Calculated properties

Calculations on Pb<sub>2</sub>CdUO<sub>6</sub> [#14] with PET-OMat corrected by r²SCAN, by classical dynamics yield an Arrhenius activation energy of oxygen diffusivity with 2% of oxygen sites unoccupied from MD simulations using a DFT-corrected machine-learning potential of 0.46 eV, a log10 O self-diffusivity (or upper limit) in MD simulations with a DFT-corrected force field at T = 1200 K and 2% O-site vacancy concentration of -6.22 cm²/s and a logarithm of the oxygen ion conductivity (or its upper limit) at 1200 K with 2% vacancies on the oxygen sublattice of -1.10 log₁₀ of S/cm.
With r2SCAN, we obtain for interstitial H in YPt2B2C [I4/mmm] a H–host binding energy for a single guest atom of -1.18 eV, a ΔV<sub>rel</sub>(H_i) of 3.1 Å3 and a H-induced change in net cell magnetic moment (one atom added) of 0.00 μB.
With r2SCAN, we obtain for Ni4PbSn [I4/mmm] an enthalpy of formation of 0.01 eV/atom.
Calculations on KRhS2 [R-3m] with QSGW yield a minimum direct band gap (QSGW) of 2.53 eV.
Calculations on PbFCl-type YSF with r2SCAN yield a mean specific surface energy of the Wulff polyhedron of 0.71 J/m2, a relative area of the most exposed facet family in the Wulff construction of 49 %, a Wulff shape flatness of 1.4, an elongation of the crystal's equilibrium form of 1, a sphericity of the equilibrium crystal shape of 0.90 and a formation energy of a 5 nm nanoparticle of -3.253 eV/atom.
Calculations on MgZnO2 [I41/amd] with r2SCAN yield a volumetric mass density of 5.32 g cm⁻³, a decomposition energy ΔE<sub>d</sub> (compound minus competing phases) of 46 meV per atom and a cohesive energy of 4.47 eV/atom.
With PBE, we obtain for the Na<sub>2</sub>Ta<sub>3</sub>Se<sub>6</sub> (0001) surface [#189] a work function Φ of 1.65 eV.
With PBE, we obtain for the (11-20) surface of ZrMoP [P-62m] a surface energy γ of 2.36 J/m2.